Relaxed structures from a DFT study of N on O's site near the interface of amorphous HfO2 on amorphous InGa3Zn2O8

They can include metastable forms and reference structures, such as a clean host or a free molecule. Learned potentials proposed many of the starting structures, and made any amorphous part.

A periodic cell (Ga60Hf80In20NO319Zn40, charge +5), relaxed in HSE06:
520
Lattice="11 11 0 -11 11 0 0 0 25.96" pbc="T T T"
O 6.282 8.39 0.042
Ga 0.849 4.807 0.212
Ga 0.852 15.932 0.202
O 0.638 1.316 0.302
O 0.578 12.43 0.497
Ga 1.81 9.329 0.578
Ga -9.16 9.375 0.565
O 4.516 5.744 0.734
O 4.341 10.927 0.653
O -6.642 10.991 0.652
O 4.521 16.748 0.739
O 0.582 7.983 0.79
O -0.716 5.802 0.919
O 3.45 8.445 0.925
O -7.524 8.474 0.891
O 0.501 19.132 0.852
In -1.283 2.41 1.024
Zn 4.82 12.83 0.964
Zn -6.193 12.899 1.01
O -0.706 16.902 0.967
In -1.346 13.464 1.079
O -3.248 9.953 1.317
O 7.701 9.934 1.364
O 1.853 16.615 1.65
O 1.846 5.488 1.677
O -3.801 5.834 1.686
Zn -3.871 7.964 1.761
Zn 7.074 7.95 1.827
Zn -3.692 11.84 1.771
Zn 7.304 11.813 1.774
O -3.801 16.865 1.762
In -1.204 20.772 1.839
In -1.202 9.818 1.859
O 1.004 10.339 1.925
O -9.915 10.412 1.929
Zn 5.738 15.543 2.03
Ga -6.414 9.793 2.087
Ga 4.501 9.757 2.124
Ga -9.575 12.322 2.066
O 3.184 12.957 2.091
Ga 1.401 12.309 2.193
O -7.823 13.037 2.155
O -4.77 13.635 2.2
O 6.228 13.596 2.168
Zn -5.258 15.585 2.158
O 0.605 3.045 2.286
Ga 0.523 6.753 2.254
O -1.938 7.741 2.333
Zn 2.693 14.845 2.321
Ga 0.515 17.833 2.303
O 9.401 11.836 2.397
In 3.499 17.819 2.412
O -1.969 18.769 2.388
O -2.101 3.686 2.491
Ga -2.097 5.565 2.517
In 3.468 6.766 2.46
O -1.653 11.885 2.479
O -2.097 14.733 2.541
O 0.844 14.157 2.591
Ga -2.068 16.613 2.595
Zn 2.674 3.843 2.695
O -5.675 8.101 2.78
O 5.216 8.068 2.902
O 5.754 11.033 3.018
O -5.162 11.056 3.009
O 1.716 7.826 3.169
O 1.748 18.906 3.152
O 4.167 15.754 3.282
O 4.237 4.941 3.396
O -0.403 5.771 3.522
O -7.583 10.184 3.454
O 3.303 10.18 3.455
Zn 7.599 13.826 3.608
O -0.354 16.804 3.577
Ga 1.482 9.636 3.72
Ga -9.423 9.737 3.684
Zn -6.905 12.033 3.696
Zn 4.043 12.024 3.671
Zn -3.422 13.92 3.684
Ga 0.189 4.049 3.802
O -0.695 9.62 3.978
O 1.133 11.728 4.042
O -9.774 11.806 4.043
O -0.707 20.635 3.966
Ga 0.364 15.173 4.066
O -2.795 5.933 4.309
In 10.127 11.77 4.411
O -2.776 17.067 4.352
In -1.911 7.876 4.466
Ga -4.217 10.638 4.513
Ga 6.698 10.653 4.532
In -0.939 11.806 4.5
In -1.986 18.993 4.534
O 1.895 4.24 4.554
Ga -5.422 7.821 4.635
O 3.71 17.926 4.625
O -3.832 8.866 4.663
Ga 5.42 7.86 4.757
O 7.06 8.903 4.768
O 8.023 11.962 4.793
O -0.747 2.948 4.933
O 3.506 6.913 4.941
O -2.974 11.994 4.971
O -0.694 13.989 5.025
Ga 3.662 16.062 5.061
Ga 3.442 5.051 5.172
O 3.592 13.03 5.194
O -7.252 13.052 5.232
O -4.307 14.64 5.189
O 1.836 15.706 5.151
O 6.808 14.321 5.299
O -9.293 9.344 5.511
Ga -3.708 5.073 5.626
O -5.052 6.322 5.632
O 1.621 9.349 5.596
Ga -3.712 16.271 5.677
O 5.959 6.505 5.84
Ga 2.905 19.061 5.82
O -5.101 11.236 6.003
O 5.797 11.396 5.985
In 1.871 12.175 5.963
In -9.034 12.378 5.981
Ga 2.74 8.048 6.151
Zn 5.012 13.77 6.206
Zn -5.872 13.94 6.199
O -6.322 8.667 6.272
O 4.544 8.783 6.35
O -0.146 0.217 6.41
O -1.271 7.889 6.415
O -0.25 11.311 6.526
Ga 7.408 12.519 6.51
O -1.234 18.845 6.479
Zn -0.032 9.323 6.622
Zn 0.124 20.208 6.6
Ga -0.588 3.504 6.666
O 4.248 15.486 6.734
O 4.059 4.531 6.834
Ga -3.543 12.122 6.811
Ga -0.598 14.293 6.821
Ga -6.233 10.349 7.106
Ga 4.695 10.463 7.12
Zn 1.637 16.262 7.063
O -0.444 5.214 7.186
O -2.02 2.432 7.336
O 0.921 2.623 7.301
Zn -5.227 7.151 7.337
O -7.928 11.069 7.311
O 1.033 13.545 7.257
O -0.263 16.02 7.328
O 2.278 18.148 7.26
O -3.059 5.173 7.363
O 2.995 11.096 7.388
O -2.909 16.285 7.379
Zn 5.575 7.366 7.471
O 8.143 10.907 7.512
Ga -1.886 6.633 7.61
O -4.665 13.335 7.629
O -1.936 13.305 7.639
Ga -1.438 17.413 7.589
O 1.989 7.424 7.701
O 6.317 13.368 7.745
O -2.714 10.755 7.817
Ga 9.776 11.728 7.756
O -3.563 7.659 8.181
Ga -1.078 11.566 8.225
Zn 0.924 5.86 8.272
O 0.665 20.345 8.518
O 7.062 7.953 8.562
O -5.243 10.37 8.645
Ga 4.225 4.713 8.739
Ga 7.355 9.731 8.69
O 0.32 9.886 8.662
In -3.323 14.65 8.746
Ga 4.3 15.5 8.678
O -6.341 6.535 8.809
Ga -3.594 9.392 8.846
Ga -8.795 10.341 8.757
O 5.631 10.496 8.751
In -3.296 3.586 8.871
O 4.448 6.687 8.889
Ga 2.118 10.418 8.869
Zn 1.83 13.789 8.902
O 2.411 15.848 8.851
Ga 3.024 18.332 8.943
Zn 0.805 2.3 9.139
O 3.873 13.683 9.139
O -0.787 6.924 9.175
Zn 5.484 12.489 9.246
Zn -5.545 12.601 9.277
O -7.078 13.976 9.279
Ga 2.783 7.43 9.441
O -7.572 9.112 9.388
O 3.419 9.231 9.392
O -1.011 17.993 9.361
O -0.836 1.103 9.468
O -4.949 15.771 9.491
O 5.987 15.519 9.611
O 2.342 5.477 9.666
O -9.243 11.679 9.872
Ga 0.36 19.162 9.873
Ga -0.327 8.695 10.002
O 1.972 11.791 10.043
O -2.112 9.324 10.131
O -1.1 11.991 10.053
O -1.783 4.072 10.201
In 6.25 6.735 10.178
O -3.857 13.116 10.186
O 1.745 17.974 10.202
In -4.697 6.515 10.25
O 8.388 10.008 10.254
O -4.669 8.739 10.485
O 7.393 12.899 10.495
Ga -1.436 5.841 10.598
O 1.305 7.877 10.593
Ga -6.229 9.827 10.591
Ga 4.642 9.988 10.647
O 0.999 14.248 10.636
O -2.221 15.254 10.576
O -6.377 11.647 10.749
Ga 8.81 11.769 10.652
Ga 1.665 16.081 10.669
O 1.08 3.148 10.793
Ga -1.548 16.938 10.832
In -7.914 13.017 10.919
O 4.879 11.826 11.002
Ga -2.703 11.937 10.984
O -2.842 6.814 11.112
Zn 0.469 11.428 11.141
In 3.163 13.252 11.147
O 6.089 8.853 11.211
Ga 1.799 4.87 11.386
O 3.25 15.376 11.402
O -2.951 17.994 11.371
O 0.486 20.208 11.44
Zn -10.325 11.185 11.461
Ga -3.134 8.796 11.641
Ga 7.916 8.827 11.62
O -0.025 5.391 11.676
O 4.891 6.458 11.733
Zn -3.712 14.485 11.725
O 0.029 16.477 11.662
O 0.039 9.6 11.852
In -0.754 3.202 11.971
O -5.743 6.464 12
Zn 6.153 13.119 11.966
O 3.648 9.283 12.072
In -0.614 14.136 12.061
O 3.227 3.769 12.235
O -3.38 10.709 12.166
O 9.885 12.021 12.178
O -6.744 9.302 12.294
Ga 1.118 8.059 12.496
O -2.512 13.06 12.508
Ga 4.637 4.915 12.583
O -8.873 11.945 12.581
Ga 4.506 15.953 12.564
O 2.04 6.315 12.838
Zn 5.033 8.084 12.77
O 0.17 12.275 12.894
O 3.044 12.31 12.94
Ga 1.06 19.254 12.901
Zn -5.461 8.05 13.102
O 5.376 14.394 13.093
O -4.963 14.869 13.062
O 2.036 17.684 13.057
O 8.425 9.334 13.242
O -3.535 8.262 13.316
O 0.822 3.587 13.441
O -0.476 7.424 13.408
Zn -7.741 10.393 13.426
Zn -0.661 10.439 13.435
Zn 3.406 10.465 13.441
O -1.759 4.339 13.467
O 6.613 11.573 13.516
O 1.226 14.687 13.505
O -0.451 18.454 13.561
O -1.381 15.308 13.661
Hf 0.024 5.488 13.823
Zn 9.504 10.818 13.842
Hf 0.287 16.517 13.84
Hf -3.512 11.86 14.023
Hf 2.296 2.353 14.084
N 5.703 11.041 14.071
O 1.931 8.549 14.196
Hf 1.695 12.963 14.202
O 4.374 5.453 14.37
Zn -2.101 7.687 14.427
O 4.114 16.303 14.365
O 2.047 19.911 14.377
Zn -1.972 18.925 14.523
Hf 3.038 6.903 14.743
O 4.931 8.148 14.704
O -2.113 10.692 14.722
Hf 3.072 18.001 14.8
O -6.144 7.935 14.927
O -7.624 11.636 14.869
O -5.085 12.934 14.937
O 0.186 21.659 15.008
O 0.318 10.591 15.11
O -4.75 10.434 15.161
O 2.968 10.791 15.236
Hf -5.568 14.884 15.201
O 1.491 5.72 15.301
O -2.351 13.156 15.275
O 6.749 13.661 15.292
Hf 5.109 14.823 15.301
Hf -2.567 4.198 15.378
O 5.868 10.922 15.369
O 1.637 16.626 15.396
O -1.784 2.347 15.51
O -1.144 5.735 15.545
O -7.611 14.283 15.533
O 1.15 2.051 15.631
O 8.684 10.914 15.605
O -3.882 15.992 15.613
O -0.919 16.837 15.586
O -4.318 5.23 15.668
O 3.264 13.614 15.664
Hf -2.065 15.17 15.651
O 7.912 7.989 16.031
O 0.674 12.908 15.964
O -2.934 7.931 16.127
Hf 1.415 9.358 16.131
Hf -6.103 11.49 16.15
Hf -1.05 11.822 16.133
Hf -0.478 1.089 16.348
Hf 6.031 8.62 16.336
Hf -4.826 8.652 16.299
Hf 1.13 20.396 16.309
Hf 7.573 12.248 16.428
O 2.778 7.768 16.599
O 2.46 18.68 16.687
O -0.253 18.971 16.743
O -0.077 8.02 16.761
Hf 3.976 11.386 16.787
O 0.025 3.94 17.028
Hf 0.397 6.013 16.995
O -0.061 15.005 17.048
Hf 0.548 17.076 17.03
Hf 1.97 3.142 17.164
O -5.58 14.979 17.22
O -6.311 9.716 17.254
Hf 1.796 13.998 17.302
O 5.131 14.993 17.307
O -2.692 4.169 17.464
O 5.483 7.131 17.487
O -0.578 21.309 17.536
O -5.575 7.186 17.597
O 4.74 9.657 17.561
O -0.973 10.362 17.587
O -8.796 10.3 17.677
O 2.304 10.477 17.677
O -5.072 12.168 17.735
O 5.836 12.157 17.654
O -2.547 15.304 17.655
Hf -4.298 5.512 17.825
Hf -1.982 8.499 17.835
Hf -2 19.568 17.756
O 2.133 5.047 17.896
O 7.353 9.839 17.896
O 8.994 12.507 17.941
O -1.511 12.828 17.906
Hf -4.175 16.495 17.865
O -3.704 9.595 18.018
O 3.362 12.855 18.136
O -7.655 12.984 18.103
O 2.081 15.861 18.066
O 0.516 1.733 18.16
Hf -7.369 8.074 18.37
Hf 3.603 7.985 18.503
O -2.856 6.751 18.646
O -2.815 17.918 18.637
Hf -1.007 3.462 18.711
O 0.935 12.844 18.79
O -0.316 5.679 18.877
Hf -5.741 13.803 18.893
Hf -0.982 14.65 18.891
O -0.296 16.813 18.912
Hf 5.156 13.838 18.979
O 1.65 7.598 19.077
O 1.637 18.677 19.126
Hf 10.077 11.242 19.313
Hf -8.197 11.39 19.341
Hf -0.862 11.511 19.276
Hf -4.427 11.037 19.386
Hf 6.453 11.023 19.472
O -4.899 15.725 19.536
O 3.822 6.369 19.644
O -0.969 8.293 19.602
Hf 2.58 11.501 19.588
O 6.067 15.668 19.572
O 3.773 17.424 19.64
O -0.997 19.631 19.561
O -4.019 13.1 19.85
Hf 1.711 5.61 19.879
O -7.409 9.474 19.916
O 6.869 13.073 19.851
Hf 1.711 16.725 19.937
O 3.428 9.454 19.997
O -6.285 11.92 20.034
O 0.807 3.77 20.065
O -2.177 4.359 20.106
O 0.787 10.612 20.103
O -10.105 10.752 20.106
O 4.6 11.937 20.088
O -2.526 10.799 20.176
O -2.222 15.562 20.198
O 8.324 10.82 20.253
O -1.031 1.965 20.379
Hf -1.64 6.361 20.381
O 0.644 15.008 20.391
Hf -1.611 17.49 20.448
O -1.194 13.139 20.533
O -6.805 14.424 20.502
O 4.058 14.448 20.537
Hf 0.767 8.654 20.627
Hf 0.809 19.782 20.63
O -4.758 9.807 21.024
O 6.139 9.782 21.05
O -8.61 12.587 21.052
Hf 4.709 5.299 21.236
Hf 4.648 16.355 21.226
O 0.325 6.656 21.278
O -2.922 7.648 21.342
O 2.247 12.63 21.268
Hf -3.379 14.303 21.343
Hf 7.527 14.359 21.313
O 0.307 17.84 21.313
O -2.96 18.697 21.354
Hf 0.596 2.311 21.465
Hf 0.47 13.453 21.632
O 2.608 5.539 21.7
Hf -6.572 9.073 21.843
O 2.592 16.654 21.763
Hf 4.323 9.031 21.9
Hf -2.825 9.589 21.873
Hf 8.101 9.62 21.924
O -5.713 7.202 22
O 5.27 7.19 22.02
O -0.688 9.454 21.995
O -0.739 20.556 21.97
O -4.485 4.912 22.058
O 2.281 8.359 22.067
Hf -6.794 13.016 22.052
Hf 4.132 13.053 22.146
O -4.4 15.908 22.052
O 2.317 19.482 22.052
O -2 5.532 22.336
O -1.917 16.669 22.432
O -6.786 10.967 22.516
O 4.1 10.962 22.541
O -4.776 13.169 22.518
O 6.137 13.17 22.515
O -2.383 2.809 22.919
Hf -3.77 6.66 22.938
O -6.781 14.99 22.94
O 0.436 3.494 23.048
O -2.307 13.874 23.002
O 4.144 15.018 22.964
Hf -3.778 17.662 22.974
Hf 1.639 6.688 23.085
Hf 1.654 17.834 23.117
O 0.459 0.945 23.188
O 0.462 14.562 23.245
O 0.384 12.001 23.322
O -3.72 8.676 23.526
O -2.269 10.743 23.529
O 7.246 8.68 23.573
O 8.671 10.78 23.556
Hf -0.274 10.158 23.82
Hf -0.33 21.216 23.808
Hf -1.384 4.375 23.863
O 0.38 8.179 23.963
O -6.685 8.931 23.992
O 4.24 8.918 24.03
O -7.827 12.714 24.003
Hf -1.397 15.463 23.966
O 0.326 19.265 23.967
O 3.141 12.734 24.108
O 3.127 6.352 24.386
Hf -3.908 13.205 24.43
Hf 7.08 13.178 24.396
O 3.111 17.401 24.423
O 0.311 5.754 24.481
O -5.193 5.976 24.491
O 5.819 5.976 24.499
O 0.328 16.858 24.526
Hf 1.266 2.21 24.619
O -2.434 6.438 24.634
Hf 3.893 10.847 24.586
Hf -7.056 10.863 24.559
O -4.903 11.304 24.648
O 6.036 11.299 24.641
O -2.455 17.463 24.718
Hf 4.144 4.49 24.832
Hf 1.235 13.226 24.753
Hf 4.137 15.514 24.853
O -9.043 10.281 24.953
O 1.864 10.314 24.994
O -2.955 3.86 25.096
Hf -3.463 9.982 25.167
Hf 7.477 9.987 25.218
O -2.968 14.897 25.168
Hf -0.773 7.329 25.38
Hf -6.325 7.495 25.353
Hf 4.642 7.459 25.384
O -5.581 13.996 25.413
O 5.419 14.016 25.412
Hf -0.807 18.398 25.414
O -0.331 3.469 25.477
O 2.32 3.828 25.458
O -1.347 9.38 25.521
O -1.412 20.423 25.535
O -0.334 14.56 25.598
O 2.333 14.854 25.588
Zn -3.751 5.459 25.787
O -4.667 8.4 25.948
O 8.145 12.222 25.891
O -2.812 12.259 25.903
Zn -3.794 16.483 25.864
